Computed values

compound; system; functional; remark; stable charge state at the VBM of amorphous Al2O3 [e]; stable charge state with the Fermi level at the conduction band minimum of a-Al2O3 [e]
O-vacancy defect near the interface of an amorphous Al2O3 film on amorphous SiO2; at a depth of 4.5 Å in amorphous SiO2 from interface 2, 2-fold coordinated by Si; TASK; "one site in one model; shallow levels aren't counted"; 2; 0.00